Computed values

Within DFT-HSE06, the (0001) face of hexagonal PuH3 in P63/mmc (H-terminated, with PuH beneath, from the bulk band edges) is found to have an electron affinity χ of 4.12 eV.